Computed values

MgPbS₂ in P6₃mc, hexagonal / DFT-LDA / hole conductivity effective mass (directional harmonic mean) 0.882 m₀ / Voigt–Reuss–Hill shear modulus 13.13 GPa / Young's modulus (Voigt–Reuss–Hill average) 36.29 GPa / c11 67.03 GPa / c12 43.60 GPa
Cs₃LiMoWO₈ in P3m1, trigonal / AM05 (remark: doubtful) / hole conductivity effective mass (directional harmonic mean) 6.364 m₀
Mg₂SnGeP₄ in I4̄, tetragonal / mBJ / hole conductivity effective mass (directional harmonic mean) 0.423 m₀
InScO₃ in Imma, orthorhombic / GGA-PBEsol / hole conductivity effective mass (directional harmonic mean) 0.995 m₀ / Voigt–Reuss–Hill shear modulus 75.85 GPa / Young's modulus (Voigt–Reuss–Hill average) 197.3 GPa / νH 0.300 / aggregate compressional wave velocity VP 6.830 km s⁻¹
PbZn₃S₄ in I4̄2m, tetragonal / GLLB-SC / hole conductivity effective mass (directional harmonic mean) 1.058 m₀
MgCd₂Zn₂Te₅ in R3m, rhombohedral / r²SCAN / hole conductivity effective mass (directional harmonic mean) 0.299 m₀
Ag2MgSnCl6 in R3 / r²SCAN / hole conductivity effective mass (directional harmonic mean) 1.822 m₀
ZrPbPtS6 in P3m1 / r2SCAN+rVV10+SOC / hole conductivity effective mass (directional harmonic mean) 1.869 m₀